r²SCAN+rVV10 predicts that Mg4ZnSTe3Se in P1 has a formation energy per atom of -1.10 eV atom⁻¹.

DFT-HSE06 gives KZnInCl6 in C2, No. 5 a volume per atom of 28.6 Å^3/atom.

DFT-PBEsol gives Co on the Mn site (CoMn) in L12 MnPt3 in Pm-3m, No. 221 (on 1 of 8 sublattice sites) a spin polarization P close to the Fermi level of 12.03 %, a cell spin magnetic moment of 32.67 Bohr magnetons and a maximum local spin moment of 3.790 Bohr magnetons.

DFT-r2SCAN predicts that a neutral Sn-on-Ge antisite (site 2 of 3) in SnGe3Si10 in Cm (28-atom cell, from the pure elements) (remark: doubtful: it includes the strain energy of another functional's geometry) has a ΔE_f of 0.42 eV.

DFT-PBEsol predicts that the (110) surface of WRu2Ga in P4/mmm (4.2 Å film) has an E_vac − E_F of 4.91 eV.

vdW-DF2 predicts that a neutral B vacancy (VB) in HfFe2B2 in I4/mmm, No. 139 (40-atom cell, chemical potentials of the pure elements) (remark: doubtful: it includes the strain energy of another functional's geometry) has a ΔE_f of 1.82 eV.

rMS-RPBEl gives a neutral Rh vacancy (VRh) in YRhBC in P4/nmm, No. 129 (periodic cell with 32 atoms) a density of states N(E) averaged over approximately E_F ± 0.4 eV of 0.358 states/eV per atom.

r²SCAN+SOC predicts that a neutral Mg vacancy in MgY2ScC in P4/mmm (40-atom cell, from the pure elements) (remark: doubtful: it includes the strain energy of another functional's geometry) has a ΔE_f of 1.49 eV.

DFT-r2SCAN gives CmCdO2 in P4/mmm, No. 123 a maximum local spin moment of 6.578 Bohr magnetons.

TASK predicts that a neutral Na vacancy (VNa) (site 3 of 3) in Na3LuCl6 in R3, No. 146 (periodic cell with 30 atoms) has a cell spin magnetic moment of 1 Bohr magnetons and a maximum local spin moment of 0.126 Bohr magnetons.

DFT-r2SCAN gives Fe substituting for Ru (13-fold site) in Ti2Ta2NbRu5 in P4/mmm (1 in 20) an a-axis length of 3.074 Å, a c lattice constant of 16.12 Å and an atomic volume change ΔΩ/Ω_0 of -0.494 %.

MACE-MPA-0 (machine-learned potential) gives Ga substituting for Si (site 3 of 6) in PtSi3P2 in P1 (1 in 24) an energy of substitution of 0.21 eV.

DFT-PBEsol gives monoclinic FeAsO4(001) in P2_1/c, No. 14 (11.0 Å slab) (remark: not the ground state) a γ_surf of 0.86 J m-2.

DFT-r2SCAN predicts that the (11-20) surface of LaPtSbO6 in P312 (7.9 Å film) has an electron affinity χ of 5.11 eV.

DFT-PBEsol predicts that Cl on the Se site (ClSe) (site 2 of 3) in MgCd7Se6Te2 in C2, No. 5 (on 1 of 18 sublattice sites) (remark: doubtful) has an energy of substitution of 0.37 eV.

TASK gives Hf on the Nb site (HfNb) in NbAsO5 in P4/n, No. 85 (on 1 of 4 sublattice sites) a theoretical maximum bandgap in the neighbourhood of the Fermi energy of 3.940 eV.

EAM (force field) gives the (10-11) surface of Au6Cu7 in R-3m (8.4 Å film) a γ_surf of 1.43 J m-2.

DFT-HSE06 predicts that a (110)-cut slab of Sr2PdAg (thickness: approx. 13 Å) has an E_vac − E_F of 2.50 eV.

DFT-HSE06 gives Ag on the Mg site (AgMg) in Mg2PN3 in Cmc2_1, No. 36 (on 1 of 16 sublattice sites) an a-axis length of 9.746 Å, a cell parameter along the b axis of 5.673 Å, a c lattice constant of 4.705 Å, an avg. dopant–NN distance (4 neighbors) of 2.247 Å and an atomic volume change ΔΩ/Ω_0 of 0.890 %.

DFT-HSE06 gives HfZrSbAs(11-20) in P-6m2, No. 187 (7.7 Å slab) a theoretical band gap of 0.00 eV.

DFT-PBEsol predicts that Sr2PdAl(11-20) in R3m, No. 160 (4.4 Å slab) (remark: doubtful) has a density of states N(E) averaged over approximately E_F ± 0.2 eV of 0.781 states/eV per atom.

HISS gives InCrO3(001) in Pnma, No. 62 (5.2 Å slab) (remark: not the ground state) a maximum local spin moment of 2.556 Bohr magnetons.

DFT-r2SCAN gives a (101)-cut slab of V5W4Ru (roughly 9 Å in thickness, corresponding to a {510} face of the cubic parent) a density of states N(E) averaged over approximately E_F ± 0.2 eV of 0.875 states/eV per atom.

DFT-r2SCAN predicts that N on the O site (NO) in AcOH in R-3m, No. 166 (on 1 of 8 sublattice sites) has an a-axis length of 4.205 Å, a c lattice constant of 20.89 Å and an atomic volume change ΔΩ/Ω_0 of 0.297 %.

DFT-r2SCAN gives PrCo2Si2(100) in I4/mmm, No. 139 (3.9 Å slab) a net magnetic moment μ of 0.22 Bohr magnetons per atom.

rev-vdW-DF2 predicts that PtAg5(110) in P4/mmm, No. 123 (6.0 Å slab) has a theoretical band gap of 0.00 eV.

DFT-HSE06 predicts that Ga3Al2PSb4(11-20) in R3m, No. 160 (6.4 Å slab) has an ionisation energy of 5.26 eV.

HSE06+D3(BJ) predicts that Sr2SCl2 in C2/m, No. 12 has a B_0 of 27 GPa.

DFT-PBEsol gives HfTiZr2Co2Si4 in C222, No. 21 (remark: doubtful: it relaxed to a cell whose proportions differ from the given one's by over 8%) a B_0 of 154 GPa.

DFT (LDA) predicts that Ta4Te5S3 in Pm has a density of states N(E) averaged over approximately E_F ± 0.4 eV of 0.584 states/eV per atom.

WC gives Ba2Sr2P2O in I4/mmm, No. 139 (remark: doubtful: it includes the strain energy of another functional's geometry) a formation energy per atom of -1.61 eV atom⁻¹.

PET-OMat-S (machine-learned potential) gives Ga2Al2B3As7 in I-4m2, No. 119 a formation energy per atom of -0.05 eV atom⁻¹.